First-principles data

formula	case	theory	remark	singlet–triplet splitting ΔE_ST (singlet minus triplet, no ZPE) [eV]
gaseous Nb(SH)4⁻	triplet, anion of: tetrakis(sulfanyl)niobium	r2SCAN-D4//ωB97X-D3(BJ)	the singlet is spin-contaminated, so the true gap may differ much; a ground state's spin is unsure	0.02
gaseous ReH4⁺	triplet, cation of: rhenium tetrahydride	r2SCAN-D4//ωB97X-D3(BJ)	the singlet is spin-contaminated, so the true gap is probably about twice this	0.54
gaseous Nb(SH)2⁺	triplet, cation of: bis(sulfanyl)niobium	B2GP-PLYP-D3(BJ)//ωB97X-D3(BJ)	the singlet is spin-contaminated, so the true gap is probably about twice this	0.24
gaseous TiCpH	name: (cyclopentadienyl)hydridotitanium	B2GP-PLYP-D3(BJ)//ωB97X-D3(BJ)	the singlet is spin-contaminated, so the true gap is probably about twice this	0.36
gaseous IrCl2Br2⁻	triplet, anion of: dibromodichloroiridium	PBE0-D3(BJ)//ωB97X-D3(BJ)	the singlet is spin-contaminated, so the true gap is probably about twice this	0.26
gaseous SiEt⁻	triplet, anion of: ethylsilicon	r2SCAN-D4//ωB97X-D3(BJ)	the singlet is spin-contaminated, so the true gap is probably about twice this	0.16
gaseous NiCl2(NMe3)	name: dichloro(trimethylamine)nickel	r2SCAN-D4//ωB97X-D3(BJ)	the singlet is spin-contaminated, so the true gap is probably about twice this	0.44
gaseous CrO2	name: chromium dioxide	ωB97M-V//ωB97X-D3(BJ)	the singlet is spin-contaminated, so the true gap is probably about twice this	0.42
gaseous TaO⁻	triplet, anion of: tantalum monoxide	ωB97M-V//ωB97X-D3(BJ)	the singlet is spin-contaminated, so the true gap is probably about twice this	0.33
gaseous RuF2(OH)⁺	triplet, cation of: difluoro(hydroxo)ruthenium	B2GP-PLYP-D3(BJ)//ωB97X-D3(BJ)	the singlet is spin-contaminated, so the true gap is probably about twice this	0.35
gaseous RhO3⁺	triplet, cation of: rhodium trioxide	ωB97M-V//ωB97X-D3(BJ)	the singlet is spin-contaminated, so the true gap may differ much; a ground state's spin is unsure; spin-contaminated	0.13
gaseous Ru(NMe2)2	name: bis(dimethylamido)ruthenium	PBE0-D3(BJ)//ωB97X-D3(BJ)	the singlet is spin-contaminated, so the true gap is probably about twice this	0.24
gaseous TaMeCl⁺	triplet, cation of: chloro(methyl)tantalum	PBE0-D3(BJ)//ωB97X-D3(BJ)	the singlet is spin-contaminated, so the true gap is probably about twice this	0.19
gaseous S(OH)⁺	triplet, cation of: hydroxosulfur	ωB97M-V//ωB97X-D3(BJ)	the singlet is spin-contaminated, so the true gap is probably about twice this	0.29
gaseous RhF2(NH2)	name: amidodifluororhodium	B2GP-PLYP-D3(BJ)//ωB97X-D3(BJ)	a ground state's spin is unsure	-0.12
gaseous SI⁺	triplet, cation of: sulfur monoiodide	ωB97M-V//ωB97X-D3(BJ)	the singlet is spin-contaminated, so the true gap is probably about twice this	0.29
gaseous NbI2⁺	triplet, cation of: niobium diiodide	r2SCAN-D4//ωB97X-D3(BJ)	the singlet is spin-contaminated, so the true gap is probably about twice this	0.32
gaseous Ge(NH2)⁻	triplet, anion of: amidogermanium	r2SCAN-D4//ωB97X-D3(BJ)	the singlet is spin-contaminated, so the true gap is probably about twice this	0.16
gaseous NbCl4⁻	triplet, anion of: niobium tetrachloride	B2GP-PLYP-D3(BJ)//ωB97X-D3(BJ)	the singlet is spin-contaminated, so the true gap is probably about twice this	0.37
gaseous Ir(OAc)2⁺	triplet, cation of: bis(acetato)iridium	B2GP-PLYP-D3(BJ)//ωB97X-D3(BJ)	the singlet is spin-contaminated, so the true gap is probably about twice this	0.35
gaseous MoCl3(OtBu)	name: (tert-butoxo)trichloromolybdenum	B2GP-PLYP-D3(BJ)//ωB97X-D3(BJ)	the singlet is spin-contaminated, so the true gap is probably about twice this	0.35
gaseous P(OH)2⁻	triplet, in loosely held pieces, anion of: dihydroxophosphorus	B2GP-PLYP-D3(BJ)//ωB97X-D3(BJ)	a ground state's spin is unsure	0.30
gaseous Ni(EtCp)⁻	triplet, anion of: (ethylcyclopentadienyl)nickel	PBE0-D3(BJ)//ωB97X-D3(BJ)	the singlet is spin-contaminated, so the true gap is probably about twice this; a ground state's spin is unsure	0.13
gaseous TaEtCl2	name: dichloro(ethyl)tantalum	B2GP-PLYP-D3(BJ)//ωB97X-D3(BJ)	the singlet is spin-contaminated, so the true gap may differ much; a ground state's spin is unsure	0.03